Simulation summary

splitting of the silicon–hydrogen bond of Si(GeH3)(SiH3)(OH)–H (a cluster mimicking SiGe) by the HF2⁻ anion in water, 3 further explicit waters, etchant at 1 mol/L, associative path by ωB97M-V/SMD//B3LYP-D4 (remark: this method missed its lab check) => Δ‡G at 25 °C (greatest increase from the reactants or any preceding local minimum) 51.9 kJ/mol, log10 of the Eyring rate constant per bond (s⁻¹) at 25 °C and 1 M etchant 3.7, common logarithm of the per-bond second-order rate constant k_2 in L mol⁻¹ s⁻¹ (Eyring theory, 25 °C, infinite dilution) 3.7
hexagonal 4H-PbTiO3, stress-free by HSE06 on r²SCAN+rVV10 geometries (remark: not checked against measurements; functionals give different forms of the perovskite cell; functionals give different forms of the 4H hexagonal cell; the 4H hexagonal cell's phonons weren't tested) => excess energy over the perovskite form 234.1 meV per formula unit